First-principles data

reactant complex of the gas-phase protolysis Cu(acac)2 + HCl → Cu(acac)Cl + Hacac, doublet; Hacac: acetylacetone (enol), acac: acetylacetonate by ωB97X-D3(BJ) → Cu-O distance (bond that the reaction breaks) 1.92 Å, Cu-O Mayer bond order (bond that the reaction breaks) 1.10, H-Cl distance (bond that the reaction breaks) 1.30 Å, H-Cl Mayer bond order (bond that the reaction breaks) 0.93, Cu-Cl distance (bond that the reaction forms) 4.42 Å, Cu-Cl Mayer bond order (bond that the reaction forms) 0.00
CuH(acac) + AlH2(acac) product channel of the gas-phase Cu(acac)2 + AlH3 reaction, acac: acetylacetonate by ωB97X-D3(BJ) → Cu-O distance (reacting bond in the first reactant) 1.92 Å, Cu-O Mayer bond order (reacting bond in the first reactant) 1.16, Hirshfeld charge on the Cu in the first reactant 0.65 e, Al-H distance (reacting bond in the second reactant) 1.59 Å, Al-H Mayer bond order (reacting bond in the second reactant) 0.95, Hirshfeld charge on the Al in the second reactant 0.49 e
gaseous Cu(OMe)2⁺, triplet, cation of: dimethoxocopper by ωB97X-D3(BJ) (remark: a ground state's spin is unsure) → Cu-O distance (center to ligand) 1.823 Å, O-Cu-O angle 178 degrees
the reactant complex of the gas-phase ligand exchange Cu(acac)2 + SiH3N(CH3)2 → Cu(N(CH3)2)(acac) + SiH3OC(CH3)(CHC(CH3)(O)), doublet; acac: acetylacetonate by ωB97X-D3(BJ) → Cu-O distance (bond that the reaction breaks) 1.95 Å, Cu-O Mayer bond order (bond that the reaction breaks) 1.11, Si-N distance (bond that the reaction breaks) 1.75 Å, Si-N Mayer bond order (bond that the reaction breaks) 0.98, Cu-N distance (bond that the reaction forms) 2.40 Å, Cu-N Mayer bond order (bond that the reaction forms) 0.14
gaseous Cu(hfac)(C2Me2), C2Me2: 2-butyne, hfac: hexafluoroacetylacetonato by PBE0-D3(BJ) → Cu-O distance (centre to ligand) 1.945 Å, Cu-C distance (centre to ligand) 1.939 Å, intrinsic atomic orbital charge on the central Cu 0.91 e, Bader charge on the central Cu 0.75 e